Formula	Symmetry	Case	Functional	Remark	Result
ZnSnO$_3$ in the amorphous state	-	one H2 molecule, at one cell's lowest site, centred 2.29 Å from the nearest atom of the undisturbed glass, closest contact H to O 2.16 Å	PBE0-D3(BJ) on r2SCAN+rVV10 geometries	not checked against measurements; a learned potential made the glass; for the intact gas, which may also react with the glass; a lower site may be missing	incorporation energy relative to the isolated gas species (negative if bound) 0.31 eV
bixbyite In$_2$O$_3$	-	Al$_{In}$-N$_{O}$ complex, charge 0, spin 1/2, on the In site with 6 O at a mean 2.18 Å, about C1 symmetry, nucleus: In with 5 O at 2.11 to 2.22 Å and 1 N at 2.47 Å, 2.47 Å from the atom with the most spin	PBEsol on HSE06 geometries	the isotropic part lacks core polarization	A$_{iso}$(¹¹⁵In) -120 MHz; anisotropic ¹¹⁵In hyperfine interaction constant b (A∥ = a + 2b) 15.4 MHz
a Ga vacancy near the interface of HfO2 on GaAs(110)	-	3.3 Å into the GaAs from interface 2, the lower (110) face of GaAs against HfO2, at a site bonded to 4 As	HSE06 hybrid DFT	one site in one model; this method missed its lab check	isotropic 75As hyperfine splitting constant of the atom bearing the most spin density, in the +2 charge state 511.3 MHz
BP	F$\bar{4}$3m, no. 216	mode I cleavage on (100), cut between atomic planes 1.13 Å apart, with P outermost on one side and B on the other	r2SCAN meta-GGA	-	rigid decohesion energy at an opening of 1.4 Å 6.621 J/m^2; rigid decohesion energy at an opening of 1.9 Å 7.313 J/m^2; rigid decohesion energy at an opening of 2.6 Å 7.607 J/m^2; rigid decohesion energy at an opening of 3.6 Å 7.736 J/m^2
aqueous Si-Si cleavage reaction between HF and the SiF$_3$-Si(OH)$_3$ cluster model of silicon	-	3 further explicit waters, etchant at 1 mol/L, associative path	ωB97M-V/SMD//B3LYP-D4	this method missed its lab check; the change with temperature is unreliable	Δ‡G at 80 °C (greatest increase from the reactants or any preceding local minimum, counting those off the path) 88.0 kJ mol⁻¹; per-bond log10 TST rate (rate in s⁻¹) for 1 M etchant at T = 80 °C -0.1
adsorbate-free hexagonal La$_2$O$_3$(0001)	-	Cl atom (bonded to 2 La of the surface) of reacted SiHCl3 (split into Cl2HSi (on La and O) and Cl (on La)), coverage 0.83 per nm²	PBEsol ΔSCF on r2SCAN+rVV10 geometries	its lab check passed, but had no case like this; other products may be lower; a little less sure, as it converged slowly	E$_B$(Cl 2p3/2) (adsorbate-free surface E$_{vac}$ = 0, calibrated to one experimental line) 202.44 eV
wurtzite GaN	P63mc	Re on Ga's site, charge +1, spin 1/2, about Cs symmetry, nucleus: Ga with 4 N at 1.94 to 1.98 Å, 3.28 Å from the atom with the most spin, mean of 2 alike	r2SCAN on HSE06 geometries	the isotropic part lacks core polarization; in a test radical the isotropic part was over 25% off the all-electron value	isotropic hyperfine parameter a(⁶⁹Ga) 42.2 MHz; anisotropic part (A∥ − a$_{iso}$)/2 of the ⁶⁹Ga hyperfine interaction 3.48 MHz
TiSi	Pnma, no. 62	Al dissolved, rich limits set by the pure elements or spontaneous vacancies, ignoring other compounds	PBEsol on r2SCAN geometries	the same calculation in r2SCAN missed its lab check	activation energy for Si-vacancy-mediated diffusion at equilibrium under Ti-rich conditions, referenced to the most stable site 4.22 eV; activation energy for Si-vacancy-mediated diffusion at equilibrium under Si-rich conditions, referenced to the most stable site 5.95 eV
added hydrogen atom in amorphous Cu$_{60}$Zr$_{40}$	-	mean over cells, without zero-point energy	PBEsol on rescaled r2SCAN geometries	the same calculation in r2SCAN missed its lab check on diffusion barriers; a learned potential made the glass	energy change per atom on dissolving from H$_2$ gas into the most stable site -0.97 eV
O vacancy with added NH near the interface of Al2O3 on GaN(0001)	-	0.8 Å into the amorphous Al2O3 from interface 1, the Ga face, (0001), of GaN against Al2O3	r2SCAN meta-GGA	one site in one model; not checked against measurements	E$_{bind}$ (>0 = bound) relative to free NH•, charge +1 before and after 4.28 eV; E$_{bind}$ (>0 = bound) relative to free NH•, charge 0 before and after 6.26 eV; binding energy of NH (positive for bound) referenced to the free NH radical, E$_F$ at the conduction-band minimum of GaN 6.26 eV
substitutional Ni on Ru sites at the RuAl(110)/TiN(111) interface (N-terminated TiN)	-	substituting on the most compressed Ru site, one solute atom per 1.64 nm², matched at 13:21 surface cells, rotated by 11.3°, TiN strained by 1.7% and -1.2%	r2SCAN meta-GGA	not checked against measurements; an idealized interface, with no sites tried inside the TiN	energy of the segregated solute minus that of the solute on a substitutional site in bulk RuAl 0.20 eV
the reaction SiHCl3* → SiHCl2* + Cl* on Si-terminated Mo3Si(110) precovered with 14.8 F per nm²	-	1.35 nm² cell	harmonic transition-state theory on r2SCAN+rVV10//rev-vdW-DF2	the same calculation in rev-vdW-DF2 missed its lab check on clean surfaces' barriers; the surface itself rearranges; the layer rearranges into a lower form than its reference; the layer has a lower arrangement that the search missed; the barrier may be too high, as the path starts above the reactants' lowest state; counts from the reactant's rearranged layer; the top may be too high, as its layer is in a higher form than the reactant's; may include a further rebuilding of the surface; a lower path may have been missed	log10 k$_f$(200 °C) in s⁻¹ -24.3; log10 k$_f$(300 °C) in s⁻¹ -18.1; log10 k$_f$(400 °C) in s⁻¹ -13.7
an O vacancy near the interface of SiO2 on Si0.5Ge0.5(001) strained to Si	-	2.0 Å into the amorphous SiO2 from interface 1, total charge 0, reaction: Si-Si + HF → Si-F + H-Si	r2SCAN meta-GGA	one path at one site in one model; an end point may not be fully relaxed; not checked against measurements	energy of the reaction-path starting point relative to the neutral site and HF at infinite separation -0.21 eV
a-HfO$_2$ (6.7 OH/nm²)	-	N atom (bonded to 2 C and Ta, and to Hf of the surface) of intact adsorbed Ta(NMe2)5, coverage 0.84 per nm²	r2SCAN+rVV10	one small patch, and a learned potential made the glass; a bond of the surface opens	min. N-C bond distance 1.47 Å; largest bonded N–C distance 1.48 Å; bond length d(N-Ta) 2.34 Å; bond length between adsorbate N and surface Hf 2.41 Å; height along the surface normal, measured from the adsorbate-free slab's topmost heavy atom 0.9 Å
HCOOH* → CHOH* + O* on Mo(321) precovered with 7.2 Cl/nm²	-	1.11 nm² cell	optB88-vdW//rev-vdW-DF2	the same calculation in rev-vdW-DF2 missed its lab check on clean surfaces' barriers; the layer rearranges into a higher form than its reference, and a lower one may exist	activation energy from the adsorbed reactant 0.31 eV; activation barrier for the back reaction starting from separately adsorbed products 1.29 eV; change in apparent activation energy relative to the clean surface, both measured from the gas phase 0.67 eV
isolated Al adatom at an Ta-alloyed B-type step edge on Al(111) (Ta in alternate edge sites)	-	-	transition-state theory on r2SCAN+rVV10	this method missed its lab check on barriers; the added element's arrangement is assumed; the prefactor is assumed, and may be tenfold off	rate constant k(25 °C) per path for descent of the step by the exchange mechanism 2.6e+10 s⁻¹; rate constant k(100 °C) per path for descent of the step by the exchange mechanism 6.6e+10 s⁻¹
SrO-terminated tetragonal SrTiO$_3$ (001), bare before modification, with 0.8 O/nm² substituted by 2 F each	-	1.21 nm² cell	r2SCAN+rVV10	from a provisional projection	mean ICOHP of the intact Ti–O back bonds before modification, for surface Ti bonded to 1 F of the added atoms -4.44 eV; post-modification mean ICOHP of surviving back bonds to O at surface Ti bonded to 1 added F -5.07 eV
amorphous Ga-Zn-O with Ga:Zn = 1:1	-	O atom (bonded to 2 Ga and 1 Zn at 1.81 to 2.08 Å), defect-free, quenched sample 5	LAK on r2SCAN geometries	such values missed their lab check; a learned potential made the glass	¹⁷O quadrupole coupling constant (C_Q) 5.02 MHz
monoclinic ZrO$_2$	-	Ge$_{Zr}$-Si$_{Zr}$ complex, charge +1, spin 1/2, about C1 symmetry, nucleus: Zr with 7 O at 2.04 to 2.29 Å, 2.19 Å from the atom with the most spin	r2SCAN on HSE06 geometries	-	e²qQ/h (⁹¹Zr) -29.7 MHz; atomic spin population (Voronoi partitioning) -0.003 electrons
CH$_2$* on Ir(100)	-	-	rev-vdW-DF2	this method missed its lab check	reaction energy of formation from gaseous CH$_4$ and gaseous H$_2$ 0.33 eV
α-cristobalite SiO2(101) with 4.9 single silanols per nm²	-	O atom (in H2IO3Si; bonded to 2 O) of the adsorbed product of the step O-SiH2I* + O3 → O-SiHI(OOOH)* (earlier: SiH2I2 binds at O-H and loses I as HI), coverage 0.61 per nm²	HSE06 ΔSCF on r2SCAN+rVV10 geometries	not checked against measurements; the product may have lower forms; less sure, as electrons probably drifted into a level that the hole pulls down	core-level shift of O 1s with respect to the O bonded to 2 O in gaseous O$_3$ -6.19 eV
amorphous Ga-Zn-O with Ga:Zn = 2:1	-	Ga atom (bonded to 4 O; 3.27 Å from the defect) at an O vacancy (charge +2; the missing O was bonded to 2 Ga and 1 Zn; nearest metals Zn at 2.4 Å, Ga at 2.5 Å, Ga at 2.8 Å, Ga at 2.9 Å and Zn at 3.3 Å)	r2SCAN meta-GGA	such values missed their lab check; a learned potential made the glass	⁷¹Ga quadrupolar coupling constant C_Q -13.8 MHz; η (EFG) 0.43
zinc-blende ZnS	-	Sn$_{Zn}$ center, charge 0, atom: S with 3 Zn at 2.30 to 2.32 Å and 1 Sn at 2.69 Å, 2.7 Å from the defect	HSE06 ΔSCF on r2SCAN geometries	such values missed their lab check, which had only other elements	S 2p XPS chemical shift relative to the defect-free host -0.60 eV
ZrHfO$_4$	Pc, no. 7	Y$_{Zr}$-V$_{O}$ complex, on the O site with 1 Hf + 2 Zr neighbours at a mean 2.11 Å, net spin 0 μB at charge -1 and 1 μB at charge -2, in a metastable form at charge -1	HISS	one charge is never the lowest (negative U); the pair isn't bound at some charges; such values missed their lab check	vertical photoionization energy for electron emission from charge state -2 1.40 eV
V$_2$N	P$\bar{3}$1m, no. 162	carbon hopping between interstitial positions, on the way C takes a site of N and pushes that atom out, in the slowest direction, within the (001) plane	PBEsol + harmonic transition-state theory on rescaled r2SCAN geometries and vibrations	not checked against measurements; the lowest interstitial has a host atom off its site, which may take a high barrier to reach; in the undisturbed crystal it would dissolve less, bind to vacancies more strongly and perhaps move faster; one saddle of the network is mostly a move of host atoms, with an assumed prefactor	log10 diffusivity (m²/s, T = 100 °C) -44.3; log10 diffusivity (m²/s, T = 400 °C) -27.5; log10 diffusivity (m²/s, T = 800 °C) -19.8; apparent activation energy of the diffusion coefficient at 400 °C 2.78 eV; log10 of the diffusion pre-exponential factor D$_0$ (m²/s) at 400 °C -6.7
manganese at a Σ5 (001) twist grain boundary in face-centered cubic copper	-	substituting for Cu, 1.56 solute atoms per nm²	PBEsol + Landauer transport	the same calculation in r2SCAN missed its lab check on pure metals' clean boundaries; what a magnetic solute adds depends strongly on the functional; may not be converged	excess specific resistance relative to the clean boundary 0.058 fΩ m²; Sharvin-corrected specific resistance 0.219 fΩ m²; 1 − T̄ (T̄ = mean electron transmission probability) 19.5 %; Landauer conductance per unit area 0.8935 ×10¹⁵ S/m²
non-crystalline HfO$_2$ layer over a non-crystalline InGaZn$_4$O$_7$ underlayer	-	O atom (bonded to 1 Ga at 1.89 Å, 2 Zn at 2.00 to 2.02 Å and 1 Hf at 2.32 Å; 2.8 Å from the defect's centre; 0.6 Å into the amorphous InGaZn4O7 from the interface) at an O vacancy with 2 N in place of 2 O beside it (charge 0; 1.1 Å into the amorphous InGaZn4O7 from the interface) in a stack	HSE06 hybrid DFT	one small model of the interface; includes a wider rearrangement of the stack	oxygen partial atomic charge (IAO scheme, ground state) -1.08 e
bare Si$_{0.75}$Ge$_{0.25}$(001)-2×1	-	band of the Si-Si stretch of SiH bonded to two Cl and Si (mixed with the symmetric Si-Cl stretch of Cl bonded to Si; motion of the slab's own bonds; one mode per cell) at the reacting site after the step SiH2Cl2(g) → SiHCl2* + H* (at the two atoms of one dimer (bare Si and bare Si)), 2.4 nm² cell	DFT (PBEsol)	not checked against measurements; the product may have lower forms	absolute IR intensity A per cell (E-field perpendicular to the surface) 4.7 km/mol
amorphous In-Ga-O with In:Ga = 2:1	-	Ga atom (bonded to 5 O at 1.84 to 2.03 Å), defect-free, quenched sample 3	LAK on r2SCAN geometries	such values missed their lab check; a learned potential made the glass	⁷¹Ga quadrupolar coupling constant C_Q -16.7 MHz
Ni2Si	Pnma	Sb migration by the vacancy mechanism, starting from Sb on Ni's site and a vacancy of Ni, whose lowest pair has Sb moved to Si's site, axes b < a < c	PBEsol on r2SCAN geometries	not checked against measurements; the host rearranges differently round the pair and the lone vacancy	solute–vacancy binding energy (positive = attractive) 0.68 eV
β-Ga2O3	C2/m	S on O's site next to Zn on Ga's site, charge 0, spin 1/2, on the Ga site with 4 O at a mean 1.84 Å and the O site with 3 Ga at a mean 1.91 Å, about Cs symmetry, nucleus: O with 3 Ga at 1.84 to 1.94 Å, 3.08 Å from the atom with the most spin, mean of 2 alike	DD-PBE0 on HSE06 geometries	this charge is never the stable one	isotropic hyperfine interaction with the oxygen-17 nucleus -6.00 MHz; anisotropic part b of the ¹⁷O hyperfine interaction (A∥ = a$_{iso}$ + 2b) -3.30 MHz; nuclear quadrupole coupling constant of ¹⁷O 6.87 MHz; atomic spin population (Voronoi partitioning) 0.019 electrons
Si(111), with one Cl on each top Si atom	-	O atom (in O2Ru; bonded to Ru, and to Si of the surface) of reacted RuO4 (split into ClO2Ru (with Cl from the slab, on Si) and 2 × O (on Si)), coverage 0.87 per nm²	r2SCAN on r2SCAN+rVV10 geometries	other products may be lower; less sure, as electrons probably drifted into a level that the hole pulls down	Bader charge of O with the core hole (hole charge included) -0.82 e; Bader electron gain ΔN of the adsorbate in response to core ionization (overestimates the transferred charge) 0.38